DFT results

At the hybrid DFT (HSE06) level, Y replacing Sr (Y_Sr) in Sr4SbAs (space group P4/mmm, tetragonal) (sublattice concentration 1/16) (remark: doubtful: the average over energy may be far from the value at the Fermi level itself, and can even change the other way) shows a N(E) within ~0.4 eV of EF of 0.407 states/eV per atom.
At the HISS level, S replacing Te (S_Te) (next to 1 Ge and 2 Sb) in a sheet of GeSbTe3 (with 8.33% sulfur) shows a N(E) within ~0.4 eV of EF of 0.401 states/eV per atom.
According to hybrid DFT (HSE06), the neutral N self-interstitial (N_i) in WNb2HfN4 (space group P-6m2, hexagonal) (32-atom simulation cell) has a N(E) within ~0.4 eV of EF of 0.236 states/eV per atom.
At the DFT (r2SCAN) level, a neutral Co-on-Ge antisite (Co_Ge) in Co2MnGe (space group P4/mmm, tetragonal) (32-atom simulation cell) shows a N(E) within ~0.4 eV of EF of 0.438 states/eV per atom, a DOS spin polarization near EF of 33.08 %, a total magnetic moment per cell of 45 Bohr magnetons and a maximum atom-resolved spin moment of 3.275 Bohr magnetons.
According to DFT (r2SCAN), famatinite-type Cu3SbSe4 has a N(E) within ~0.4 eV of EF of 0.333 states/eV per atom.
According to hybrid DFT (HSE06), ZnRhMg (space group I4mm, tetragonal) has a N(E) within ~0.4 eV of EF of 0.221 states/eV per atom.
At the DFT-PBEsol level, N replacing O (N_O) (site 2 of 2) in Ti4CaO8 (space group R-3m, rhombohedral) (with 3.12% nitrogen) shows a N(E) within ~0.4 eV of EF of 0.495 states/eV per atom.
At the DFT-PBEsol level, a neutral Ru vacancy (Vac_Ru) (4-fold site) in Ru3V2 (space group I4/mmm, tetragonal) (25-atom simulation cell) shows a N(E) within ~0.4 eV of EF of 0.935 states/eV per atom.
At the DFT (r2SCAN) level, a neutral Ba vacancy (V_Ba) (8-fold site) in Mg2CaBa3 (space group P4/mmm, tetragonal) (24-atom simulation cell) shows a N(E) within ~0.4 eV of EF of 1.166 states/eV per atom.
According to DFT-PBEsol, AlTi3N2 (space group P6_3/mmc, hexagonal) has a N(E) within ~0.4 eV of EF of 0.454 states/eV per atom.
According to DFT (r2SCAN), B substituting for C (site 2 of 2) in Ti4AgC3 (space group P63/mmc) (16.7% B) has a N(E) within ~0.4 eV of EF of 0.505 states/eV per atom.
According to r²SCAN+SOC, a neutral Pd vacancy (V_Pd) (site 1 of 4) in Sn2Pd9Hf (space group P4/mmm, tetragonal) (24-atom simulation cell) has a N(E) within ~0.4 eV of EF of 0.248 states/eV per atom.